DFT results

Within HISS, H_i–Cl_C in 4H-SiC (at the k site of the C sublattice, magnetization 1 μB (charge state +1) and 0 μB (charge state 0), metastable geometry in charge state 0) (remark: depends on the cell's size; this method missed its lab check) is found to have a donor level (+/0) above Ev of 3.12 eV and a donor level (+/0) below Ec of 0.56 eV.